## Sb at the Σ7 (321)[-111] symmetric tilt grain boundary in bcc Mo, Mo substitutional site, 0.8 Å off the boundary plane, 1 solute/0.93 nm²
r2SCAN results
remark: this method missed its lab check
segregation energy from substitutional solution in bulk molybdenum (negative when the solute is bound): -0.78 eV

## P at the Mo(110)/N-terminated wurtzite AlN(000-1) coincidence interface, substitutional at the Mo site under greatest compression, 0.84 nm² per solute, 6:5 supercell matching, rotation 19.5°, in-plane strain in AlN of 1.4% and -0.6%
r2SCAN results
remark: not checked against measurements; an idealized interface, with no sites tried inside the AlN
segregation energy from substitutional solution in bulk molybdenum (negative when the solute is bound): -0.99 eV

## Ag segregant at the O-terminated Mo(110)/SiO2(0001) coincidence interface (SiO2 as α-quartz), 1.19 nm² of interface per solute atom, surface cell ratio 17:6, relative rotation 4.7°, residual SiO2 strain -0.9% / -4.3%
PBEsol results
remark: not checked against measurements; an idealized interface, with no sites tried inside the SiO2; the partner has distorted
segregation energy at the preferred site with respect to the substitutional position in bulk Mo (negative = exothermic): -1.77 eV

## sodium at the coincidence-lattice interface between the (001) faces of Mo and TiN, 0.79 nm² of interface per solute atom, surface cell ratio 8:9, relative rotation 45°, residual TiN strain -0.7% / -0.7%
PBEsol results
remark: not checked against measurements; an idealized interface, with no sites tried inside the TiN
segregation energy at the preferred site with respect to the substitutional position in bulk Mo (negative = exothermic): -1.67 eV

## S at the coincidence boundary between Mo (110) and Ti (0001), energetically preferred interstitial position, 1.05 nm² per solute atom, surface-cell ratio 15:14, rotation angle 0.4°, 1.4% and -0.6% strain applied to Ti
r2SCAN results
remark: not checked against measurements; an idealized interface, with no sites tried inside the Ti; the partner has distorted; a lower, rearranged form isn't counted
segregation energy from substitutional solution in bulk molybdenum (negative when the solute is bound): -3.81 eV

## Sc at the coincidence interface of Mo(110) with Al-terminated α-Al2O3(0001), substituting on the most open Mo site, one solute atom per 0.77 nm², matched at 11:4 surface cells, rotated by 7.1°, Al2O3 strained by 2.4% and -3.9%
r2SCAN results
remark: not checked against measurements; an idealized interface, with no sites tried inside the Al2O3; the cell's two interfaces act on each other across the thin layer
segregation energy from substitutional solution in bulk molybdenum (negative when the solute is bound): -0.18 eV